| crystal | case | functional | remark | d(Al_ads–Ti_surf), shortest [angstrom] | d(C_ads–Ti_surf), shortest [angstrom] | r$_{max}$(Al–C), adsorbate-internal bonds [angstrom] | r$_{max}$(C–H), adsorbate-internal bonds [angstrom] |
|---|---|---|---|---|---|---|---|
| Al(CH$_3$)$_2$ adsorbed on Al-terminated Al$_3$Ti(110) precovered with 17.9 Ti per nm² | 1.4 nm² cell | rev-vdW-DF2 | the surface itself rearranges; the program warned about an electronic state; the layer rearranges into a lower form than its reference | 2.65 | 2.33 | 2.34 | 1.13 |